DFT results

With r²SCAN+U, we obtain for KNa$_{2}$CeBr$_{6}$ in R3 an atomic volume of 34.4 Å³ per atom.
Calculations on Bi$_{2}$NiO$_{6}$ in Pnnm with r²SCAN+U yield a Weiss temperature of -10 K.